{"formula": "GaLiSTe", "sg": "Cc, no. 9", "xc": "B3LYP+SOC", "calculated E_gap [eV]": 3.2}
{"formula": "(1 1 0) CuFrAs surface", "sg": "C2/m, no. 12", "case": "11.9 Å film", "xc": "TM", "remark": "doubtful: the gap is so narrow that the bands may be crossed or inverted", "calculated E_gap [eV]": 0.1}
{"formula": "FrLiPo", "sg": "P4/nmm", "xc": "HSE12s+SOC", "calculated E_gap [eV]": 1.0}
{"formula": "SrPtIn", "sg": "P213", "case": "(001) surface, 14.0 Å film", "xc": "vdW-DF3-opt1", "calculated E_gap [eV]": 0.0}
{"formula": "(1 0 0) ordered ZnS0.8Te0.2 surface", "sg": "I-4, no. 82", "case": "17.4 Å film", "xc": "BEEF-vdW", "calculated E_gap [eV]": 1.5}
{"formula": "(0 1 0) ZnHg2SeTe2 surface", "sg": "Cm, no. 8", "case": "6.6 Å film", "xc": "MS1", "calculated E_gap [eV]": 1.1}
{"formula": "(11-20) Mo2VTiN4 surface", "sg": "P3m1, no. 156", "case": "4.2 Å film", "xc": "DFT-HSE06", "calculated E_gap [eV]": 0.0}
{"formula": "Mo4CP", "sg": "I422, no. 97", "xc": "DFT-HSE06", "calculated E_gap [eV]": 0.0}
{"formula": "InAlGaN3", "sg": "Pmn21", "xc": "DFT-HSE06", "calculated E_gap [eV]": 2.3}
{"formula": "(11-20) InCuO3 surface", "sg": "R3m, no. 160", "case": "5.1 Å film", "xc": "DFT-PBEsol", "calculated E_gap [eV]": 0.2}
{"formula": "BiSbSe2Te", "sg": "P2_1/m, no. 11", "case": "ultrathin sheet, 1 layer", "experiment": "bulk BiSbSe2Te (phase not stated): band gap 0.3 eV (single crystal, approximate, bulk gap of topological insulator)", "xc": "r2SCAN+D3(BJ)", "calculated E_gap [eV]": 1.2}
{"formula": "(0 0 1) Ag2Pd surface", "sg": "Pnma, no. 62", "case": "9.1 Å film", "xc": "DFT-HSE06", "calculated E_gap [eV]": 0.0}
{"formula": "(1 0 1) Ga2InTe4 surface", "sg": "I-42m, no. 121", "case": "10.9 Å film", "xc": "DFT-HSE06", "calculated E_gap [eV]": 0.3}
{"formula": "HfZrAsP", "sg": "R3m", "xc": "DFT-PBEsol", "calculated E_gap [eV]": 0.0}
{"formula": "indium(III) telluride (In2Te3)", "sg": "R-3c, no. 167", "experiment": "In2Te3 (α, F-43m): band gap 1.2 eV (0 K)", "xc": "OFR2", "calculated E_gap [eV]": 0.0}
{"formula": "(1 0 0) SnCo2Zr2 surface", "sg": "Cmmm, no. 65", "case": "5.8 Å film", "xc": "rev-vdW-DF2", "calculated E_gap [eV]": 0.0}